First-principles data

PBEsol predicts that ordered Hf0.5Zr0.5RuBi (P-4m2, No. 115) (using the HfZrRu2Sb2 cell parameters) has a lowest optical phonon frequency at Γ (imaginary shown as negative) of 79.24 cm⁻¹.
PBEsol predicts that ordered MgS0.5Se0.25Te0.25 (Cm, No. 8) has a lowest optical phonon frequency at Γ (imaginary shown as negative) of 84.21 cm⁻¹.
r²SCAN predicts that Ga2S2Te (I41md) has a lowest optical phonon frequency at Γ (imaginary shown as negative) of 52.93 cm⁻¹, a directionally averaged lattice thermal conductivity κL at 300 K of 4.550 W/m-K, a lattice thermal conductivity κ⊥ (normal to c) at 300 K of 4.513 W/m-K and an isotropic average of the lattice thermal conductivity tensor at 300 K in the absence of isotopic disorder of 4.630 W/m-K.
PBEsol predicts that TaCuGaAl (Pmmm, No. 47) has a lowest optical phonon frequency at Γ (imaginary shown as negative) of 119.7 cm⁻¹, an electron-phonon coupling constant λ of 0.166 and an electron mean free path at 300 K of 21.20 nm.
SevenNet-l3i5 (machine-learned potential) predicts that VTa2NbC4 (P4/mmm) has a lowest optical phonon frequency at Γ (imaginary shown as negative) of 80.38 cm⁻¹.
r²SCAN predicts that InTe (Fm-3m, No. 225) (sheared by +3% between the [001] and [110] axes) has a lowest optical phonon frequency at Γ (imaginary shown as negative) of 79.71 cm⁻¹.
PET-MAD-S 1.6 (machine-learned potential) predicts that CaLuLiS3 (C2/m, No. 12) has a lowest optical phonon frequency at Γ (imaginary shown as negative) of 73.56 cm⁻¹.
PBEsol predicts that L21 TiNi2In has a lowest optical phonon frequency at Γ (imaginary shown as negative) of 115.8 cm⁻¹.